Calculated properties

When Mn at the Σ9 (114)[1-10] symmetric tilt grain boundary in fcc Rh (substituting for Rh, 3.26 solute atoms per nm²) is calculated with LDA + Landauer transport (remark: the same calculation in r2SCAN missed its lab check on pure metals' clean boundaries; what a magnetic solute adds depends strongly on the functional; may not be converged), the spin-up areal resistance is 1.05 fΩ m² and the spin-down channel area-specific resistance is 1.14 fΩ m². We ran r²SCAN + Landauer transport on Co at the Σ7(321)[-111] symmetric tilt GB in fcc Cu (substituting for Cu, 4.18 solute atoms per nm²) (remark: this method missed its lab check on pure metals' clean boundaries; the solute hardly binds there; the solute's site lies off the boundary plane; the functionals differ widely on the added resistance; what a magnetic solute adds depends strongly on the functional; may not be converged) and found that its spin-up areal resistance is 0.346 fΩ m² and its spin-down channel area-specific resistance is 0.690 fΩ m².